First-principles data

With DFT (r2SCAN), we obtain for Sr2Sn (space group Pnma) (temperature: 600) a phonon thermal conductivity κ_ph in the direction where it is highest, from the Boltzmann equation with r2SCAN at 600 K of 0.60 W/mK, a lattice contribution to the thermal conductivity at 600 K (directional average, single isotope per element, r2SCAN + BTE) of 0.59 W/mK, a relative weight of four-phonon processes in the scattering of heat-conducting phonons at 600 K (r2SCAN Boltzmann transport) of 16.0 %, a κ-weighted median phonon MFP (r2SCAN, BTE, 600 K) of 5.5 nm, a κ_ph,a (600 K, r2SCAN BTE) of 0.58 W/mK and a κ_ph(600 K) parallel to b from the Peierls–Boltzmann equation at the r²SCAN level of 0.59 W/mK.
With DFT (r2SCAN), we obtain for SiO2 (space group R32) (temperature: 600) a phonon thermal conductivity κ_ph in the direction where it is highest, from the Boltzmann equation with r2SCAN at 600 K of 3.89 W/mK, a lattice contribution to the thermal conductivity at 600 K (directional average, single isotope per element, r2SCAN + BTE) of 2.44 W/mK, a relative weight of four-phonon processes in the scattering of heat-conducting phonons at 600 K (r2SCAN Boltzmann transport) of 43.0 %, a κ-weighted median phonon MFP (r2SCAN, BTE, 600 K) of 1.6 nm, a κ_ph,a (600 K, r2SCAN BTE) of 1.71 W/mK and a κ_ph(600 K) parallel to b from the Peierls–Boltzmann equation at the r²SCAN level of 1.71 W/mK.
With DFT (r2SCAN), we obtain for AcTaO4 (space group No. 36) a phonon thermal conductivity κ_ph in the direction where it is highest, from the Boltzmann equation with r2SCAN at 600 K of 3.00 W/mK.
With DFT (r2SCAN), we obtain for Ba6SrCa2Al6O18 (space group No. 166) (temperature: 600) a phonon thermal conductivity κ_ph in the direction where it is highest, from the Boltzmann equation with r2SCAN at 600 K of 1.19 W/mK, a lattice contribution to the thermal conductivity at 600 K (directional average, single isotope per element, r2SCAN + BTE) of 1.16 W/mK, a relative weight of four-phonon processes in the scattering of heat-conducting phonons at 600 K (r2SCAN Boltzmann transport) of 20.0 %, a κ-weighted median phonon MFP (r2SCAN, BTE, 600 K) of 9.9 nm, a κ_ph,a (600 K, r2SCAN BTE) of 1.19 W/mK and a κ_ph(600 K) parallel to b from the Peierls–Boltzmann equation at the r²SCAN level of 1.19 W/mK.
Calculations on LaAlO3 (space group Imma) (temperature: 600) with DFT (r2SCAN) yield a phonon thermal conductivity κ_ph in the direction where it is highest, from the Boltzmann equation with r2SCAN at 600 K of 6.02 W/mK, a lattice contribution to the thermal conductivity at 600 K (directional average, single isotope per element, r2SCAN + BTE) of 5.76 W/mK, a relative weight of four-phonon processes in the scattering of heat-conducting phonons at 600 K (r2SCAN Boltzmann transport) of 16.1 %, a κ-weighted median phonon MFP (r2SCAN, BTE, 600 K) of 1.8 nm, a κ_ph,a (600 K, r2SCAN BTE) of 6.02 W/mK and a κ_ph(600 K) parallel to b from the Peierls–Boltzmann equation at the r²SCAN level of 5.37 W/mK.
Calculations on huttonite (thorium silicate) (temperature: 600) with DFT (r2SCAN) yield a phonon thermal conductivity κ_ph in the direction where it is highest, from the Boltzmann equation with r2SCAN at 600 K of 2.58 W/mK, a lattice contribution to the thermal conductivity at 600 K (directional average, single isotope per element, r2SCAN + BTE) of 2.20 W/mK, a relative weight of four-phonon processes in the scattering of heat-conducting phonons at 600 K (r2SCAN Boltzmann transport) of 10.0 %, a κ-weighted median phonon MFP (r2SCAN, BTE, 600 K) of 9.8 nm, a κ_ph,a (600 K, r2SCAN BTE) of 1.96 W/mK and a κ_ph(600 K) parallel to b from the Peierls–Boltzmann equation at the r²SCAN level of 2.06 W/mK.
Calculations on Sr2AlNbO6 (strontium aluminum niobate) (space group No. 225) (temperature: 600) with DFT (r2SCAN) yield a phonon thermal conductivity κ_ph in the direction where it is highest, from the Boltzmann equation with r2SCAN at 600 K of 4.51 W/mK, a lattice contribution to the thermal conductivity at 600 K (directional average, single isotope per element, r2SCAN + BTE) of 4.52 W/mK, a relative weight of four-phonon processes in the scattering of heat-conducting phonons at 600 K (r2SCAN Boltzmann transport) of 26.0 %, a κ-weighted median phonon MFP (r2SCAN, BTE, 600 K) of 2.1 nm, a κ_ph,a (600 K, r2SCAN BTE) of 4.51 W/mK and a κ_ph(600 K) parallel to b from the Peierls–Boltzmann equation at the r²SCAN level of 4.51 W/mK.
With r2SCAN+rVV10, we obtain for AlSb (aluminum antimonide) (space group No. 216) (temperature: 600) a phonon thermal conductivity κ_ph in the direction where it is highest, from the Boltzmann equation with r2SCAN at 600 K of 22.90 W/mK, a lattice contribution to the thermal conductivity at 600 K (directional average, single isotope per element, r2SCAN + BTE) of 23.24 W/mK, a relative weight of four-phonon processes in the scattering of heat-conducting phonons at 600 K (r2SCAN Boltzmann transport) of 32.8 %, a κ-weighted median phonon MFP (r2SCAN, BTE, 600 K) of 138.6 nm, a κ_ph,a (600 K, r2SCAN BTE) of 22.90 W/mK and a κ_ph(600 K) parallel to b from the Peierls–Boltzmann equation at the r²SCAN level of 22.90 W/mK.